| compound | system | method | remark | result |
|---|---|---|---|---|
| clean wurtzite ZnO(10-10) slab | ordered monolayer of the alcohol C12H26O (R-OH → RO* + H*, R = dodecyl, H* on a surface anion), packing density 4.47 molecules/nm², 3 per supercell | optB88-vdW on rev-vdW-DF2 geometries | not checked against measurements; protons moved, so the layer isn't quite the equation's product | SAM formation energy per molecule vs the unfunctionalized surface and gas-phase precursor (negative if exothermic) -2.75 eV |
| bare Ta(110) surface | ordered monolayer of the thiol C12H23F3S (R-SH → RS* + ½ H2, R = 12,12,12-trifluorododecyl), packing density 3.26 molecules/nm², 1 per supercell | rev-vdW-DF2 | not checked against measurements | SAM formation energy per molecule vs the unfunctionalized surface and gas-phase precursor (negative if exothermic) -3.96 eV; energy change per unit area on reaction of the gas with the uncoated surface (negative if energy is released) -12.9 eV/nm²; substrate work function before coating 5.00 eV |
| 4H-SiC(0001) with one OH on every top-layer Si atom | ordered monolayer of the aminosilane C10H16F9NSi (O-H* + R-SiMe2(NMe2) → O-SiMe2R* + HNMe2, R = 1H,1H,2H,2H-perfluorohexyl), packing density 3.05 molecules/nm², 1 per supercell | optB88-vdW on rev-vdW-DF2 geometries | not checked against measurements; on the hexagonally stacked one of this polytype's two terraces | SAM formation energy per molecule vs the unfunctionalized surface and gas-phase precursor (negative if exothermic) -0.92 eV |
| bare rutile SnO2(110) | ordered monolayer of the alcohol C10H5F17O (R-OH → RO* + H*, R = 1H,1H,2H,2H-perfluorodecyl, H* on a surface anion), packing density 3.11 molecules/nm², 2 per supercell | r2SCAN+rVV10 on rev-vdW-DF2 geometries | not checked against measurements; sensitive to the slab's thickness | SAM formation energy per molecule vs the unfunctionalized surface and gas-phase precursor (negative if exothermic) -2.73 eV |
| bare Ag(111) surface | ordered monolayer of the phosphonic acid C12H24F3O3P (R-PO(OH)2 → RPO3H* + ½ H2, R = 12,12,12-trifluorododecyl), packing density 3.97 molecules/nm², 2 per supercell | r2SCAN+rVV10 on rev-vdW-DF2 geometries | not checked against measurements | SAM formation energy per molecule vs the unfunctionalized surface and gas-phase precursor (negative if exothermic) -2.42 eV; substrate work function before coating 4.55 eV |
| bare rutile TiO2(110) | ordered monolayer of the amine C18H39N (R-NH2 → RNH2*, R = octadecyl), packing density 5.23 molecules/nm², 2 per supercell | rev-vdW-DF2 | not checked against measurements; sensitive to the slab's thickness; not every molecule is bonded to the surface | SAM formation energy per molecule vs the unfunctionalized surface and gas-phase precursor (negative if exothermic) -2.42 eV; energy change per unit area on reaction of the gas with the uncoated surface (negative if energy is released) -12.7 eV/nm² |
| bare RuAl(110) | ordered monolayer of the alkyne C14H26 (R-C≡CH → RCC* + ½ H2, R = dodecyl), 3.99 molecules per nm², 1 per cell | BEEF-vdW on rev-vdW-DF2 geometries | not checked against measurements; r2SCAN+rVV10's magnetism here may be an artefact | SAM formation energy per molecule vs the unfunctionalized surface and gas-phase precursor (negative if exothermic) -2.56 eV; substrate work function before coating 4.91 eV |
| bare Pt(111) surface | ordered monolayer of the carboxylic acid C9H18O2 (R-COOH → RCOO* + ½ H2, R = octyl), packing density 3.75 molecules/nm², 1 per supercell | rev-vdW-DF2 | not checked against measurements | SAM formation energy per molecule vs the unfunctionalized surface and gas-phase precursor (negative if exothermic) -0.81 eV; energy change per unit area on reaction of the gas with the uncoated surface (negative if energy is released) -3.0 eV/nm²; substrate work function before coating 5.99 eV |
| bare Al(111) surface | ordered monolayer of the alkyne C12H5F17 (R-C≡CH → RCC* + ½ H2, R = 1H,1H,2H,2H-perfluorodecyl), packing density 2.42 molecules/nm², 1 per supercell | BEEF-vdW on rev-vdW-DF2 geometries | not checked against measurements; a thicker slab binds a little more weakly | SAM formation energy per molecule vs the unfunctionalized surface and gas-phase precursor (negative if exothermic) -1.21 eV |
| bare Ir(111) surface | ordered monolayer of the alkyne C10H18 (R-C≡CH → RCC* + ½ H2, R = octyl), packing density 4.49 molecules/nm², 2 per supercell | r2SCAN+rVV10 on rev-vdW-DF2 geometries | not checked against measurements; a thicker slab probably binds a little more strongly | SAM formation energy per molecule vs the unfunctionalized surface and gas-phase precursor (negative if exothermic) -2.50 eV |
| pristine (001) facet of monoclinic-phase ZrO2 | ordered monolayer of the sulfonic acid C10H5F17O3S (R-SO3H → RSO3* + H*, R = 1H,1H,2H,2H-perfluorodecyl, H* on a surface anion), packing density 3.73 molecules/nm², 1 per supercell | r2SCAN+rVV10 on rev-vdW-DF2 geometries | not checked against measurements; the surface may rebuild to a lower form | SAM formation energy per molecule vs the unfunctionalized surface and gas-phase precursor (negative if exothermic) -3.90 eV |
| bare CoSi2(111), ending in a Si-Co-Si trilayer | ordered monolayer of the phosphonic acid C4H11O3P (R-PO(OH)2 → RPO3H* + ½ H2, R = butyl), packing density 3.28 molecules/nm², 2 per supercell | optB88-vdW on rev-vdW-DF2 geometries | not checked against measurements; a proton has passed between the heads, so the equation gives their average form; includes a rearrangement of the surface | SAM formation energy per molecule vs the unfunctionalized surface and gas-phase precursor (negative if exothermic) -2.27 eV |
| bare AlN(10-10) | ordered monolayer of the phosphonic acid C11H23O3P (R-PO(OH)2 → RPO3H* + H*, R = undec-10-enyl, H* on a surface anion), 4.32 molecules per nm², 2 per cell | optB88-vdW on rev-vdW-DF2 geometries | not checked against measurements; protons moved, so the layer isn't quite the equation's product; the molecules pull a cation off the surface, and may etch it | SAM formation energy per molecule vs the unfunctionalized surface and gas-phase precursor (negative if exothermic) -6.95 eV |
| bare Ru(0001) surface | ordered monolayer of the phosphonic acid C6H6F9O3P (R-PO(OH)2 → RPO3H* + ½ H2, R = 1H,1H,2H,2H-perfluorohexyl), packing density 2.65 molecules/nm², 1 per supercell | r2SCAN+rVV10 on rev-vdW-DF2 geometries | not checked against measurements | SAM formation energy per molecule vs the unfunctionalized surface and gas-phase precursor (negative if exothermic) -2.59 eV; substrate work function before coating 5.18 eV |
| bare α-Al2O3(0001) | ordered monolayer of the phosphonic acid C6H2F5O3P (R-PO(OH)2 → RPO3H* + H*, R = pentafluorophenyl, H* on a surface anion), 3.41 molecules per nm², 2 per cell | BEEF-vdW on rev-vdW-DF2 geometries | not checked against measurements; protons moved, so the layer isn't quite the equation's product; includes a rearrangement of the surface | SAM formation energy per molecule vs the unfunctionalized surface and gas-phase precursor (negative if exothermic) -3.75 eV |
| bare Rh(111) surface | ordered monolayer of the thiol C6H5F9S (R-SH → RS* + ½ H2, R = 1H,1H,2H,2H-perfluorohexyl), packing density 3.22 molecules/nm², 2 per supercell | r2SCAN+rVV10 on rev-vdW-DF2 geometries | not checked against measurements | SAM formation energy per molecule vs the unfunctionalized surface and gas-phase precursor (negative if exothermic) -2.71 eV; substrate work function before coating 5.24 eV |
| bare tetragonal SrTiO3(001), TiO2-ended | ordered monolayer of the carboxylic acid C5H10O2 (R-COOH → RCOO* + H*, R = butyl, H* on a surface anion), packing density 3.3 molecules/nm², 1 per supercell | BEEF-vdW on rev-vdW-DF2 geometries | not checked against measurements | SAM formation energy per molecule vs the unfunctionalized surface and gas-phase precursor (negative if exothermic) -2.13 eV |